DFT results

Task: estimate the HSE06 ΔSCF on r²SCAN+rVV10 geometries result for a C atom (in C8H12Ir; bonded to 2 H and 2 C; one of 4 alike) of the adsorbed product of the step O-H* + Ir(EtCp)(cod) → O-Ir(cod)* + EtCpH (cod = 1,5-cyclooctadiene) on α-cristobalite SiO₂(101) surface with 4.9 single silanol groups per nm² (adsorption density 0.61 nm⁻²) (remark: not checked against measurements; the product may have lower forms).
Answer: core-level C 1s binding-energy shift (relative to C bonded to 2 H and 2 C in gaseous Ir(EtCp)(cod), 1.50 and 1.52 Å from its heavy neighbours) -0.43 eV